Computed values

NaHfTaWO8 (I-4) was studied in DD-r2SCANH with spin-orbit coupling, where its computed band gap equals 5.76 eV.

Within vdW-DF3-opt2, CsAuSe3 (C2/c) is found to have a computed band gap of 0.73 eV.

Within DFT-HSE06, LiInSnO4 (Imma) is found to have a computed band gap of 3.87 eV.

Within r2SCAN+rVV10, Ag2CdSe2 (Cmc21) is found to have a computed band gap of 0.27 eV.